Calculated properties

We ran HSE on As substituting for Ge in ScGe (Cmcm) (25% As) and found that its electronic density of states near the Fermi level (within about 0.4 eV) is 0.317 states/eV per atom.